Simulation summary

compound & space group & functional & formation energy [eV/atom] \\
\hline
PScSe & I4/mmm & PET-OMat-S (machine-learned potential) & -1.22 \\